First-principles data

Calculations on the second transition state in the aqueous cleavage of the Si-H bond of Si(OSiH3)2(SiH3)-H (a cluster model of silicon's native oxide) by water (helped by NH3) (3 further explicit waters, etchant at 1 mol/L, associative path; at this point: Si-H breaks and H transfer) with ωB97M-V/SMD//B3LYP-D4 yield a Si-H Wiberg bond order (bond to the leaving group) of 0.23, an intrinsic atomic orbital charge on the central Si of 1.42 e and an intrinsic atomic orbital charge on the leaving H of -0.31 e.